DFT results

Within PW91, a neutral Li vacancy (site 2 of 2) in rhombohedral Li2TaNbO6 (R3) (pure-element reservoirs, 40-atom supercell) (remark: doubtful: it includes the strain energy of another functional's geometry) is found to have a defect formation enthalpy ΔH_f of 5.16 eV.